Computed values

Q: What does r2SCAN meta-GGA give for a substrate-free layer, 1.21 nm thick, parallel to the (110) plane of cubic rhodium metal (Fm$\bar{3}$m) (9 atomic layers thick, top surface covered by an ordered hydrogen overlayer at 9.8 atoms nm⁻²) (remark: magnetic here, unlike the bulk, perhaps spuriously)?
A: The z(H) − z(highest film atom) is 1.11 Å and the shortest H–Rh adsorbate–substrate distance is 1.74 Å.